First-principles data

MoSiGe (P3<sub>2</sub>12) by HSE06 -> volume 14 A^3/atom
BeMg<sub>3</sub>N<sub>2</sub>O (P4/mmm) by AM05 -> volume 10 A^3/atom